{"compound": "CaTa₂O₆", "space_group": "Pnma", "method": "HSE06 hybrid DFT", "computed smallest direct gap [eV]": 5.15}